Computed values

hexagonal lanthanum(III) oxide (P-3m1, no. 164), Va_O defect, 6-fold La-coordinated O site, mean distance 2.73 Å, total magnetic moment 0 μB for q = +2 and 1 μB for q = +1, metastable configuration for q = +2; hybrid DFT (HSE06) (remark: such values missed their lab check); Franck–Condon shift dFC in charge state +2, from the geometry of charge state +1 0.85 eV; Huang-Rhys parameter for charge state +2, from the relaxed geometry of charge state +1 39; effective mode energy in charge state +2, one-dimensional +2/+1 configuration coordinate 16 meV; Franck–Condon shift dFC in charge state +1, from the geometry of charge state +2 1.02 eV; Huang-Rhys parameter for charge state +1, from the relaxed geometry of charge state +2 40; effective mode energy in charge state +1, one-dimensional +2/+1 configuration coordinate 20 meV
monoclinic hafnium dioxide, Te_O defect, 4-fold Hf-coordinated O site, mean distance 2.20 Å, total magnetic moment 1 μB for q = +3 and 0 μB for q = +2, metastable configuration for q = +2; HISS (remark: it has rearranged away from the named sites; one charge is never the lowest (negative U); such values missed their lab check); Franck–Condon shift dFC in charge state +3, from the geometry of charge state +2 1.27 eV; Huang-Rhys parameter for charge state +3, from the relaxed geometry of charge state +2 39; effective mode energy in charge state +3, one-dimensional +3/+2 configuration coordinate 28 meV; Franck–Condon shift dFC in charge state +2, from the geometry of charge state +3 1.46 eV; Huang-Rhys parameter for charge state +2, from the relaxed geometry of charge state +3 46; effective mode energy in charge state +2, one-dimensional +3/+2 configuration coordinate 27 meV